compound; case; functional; remark; initial-state ΔBE(O 1s) vs. the O mean in the defect-free film [eV]; initial-state contribution to the O 1s binding energy shift, referenced to the same atom with no defect present [eV]
amorphous oxide with a metal composition of In:Ga:Zn = 1:1:2; "O atom (bonded to 1 Ga and 2 Zn; 3.23 Å from the defect) at an O vacancy holding one H (charge -1; as H on metal; the missing O was bonded to 1 Ga and 2 Zn; nearest metals Zn at 1.6 Å, Ga at 1.7 Å, Zn at 2.1 Å, Zn at 3.2 Å and Ga at 3.3 Å)"; DFT-r2SCAN; "not checked against measurements; a learned potential made the glass; it may ionize in a larger cell; metals trap two of the electrons, and in HSE06 such forms are almost never as stable as charge +1; without the cell's charged background, about 0.2 eV higher per unit of positive charge; with the core hole its sign may differ"; -0.14; 0.07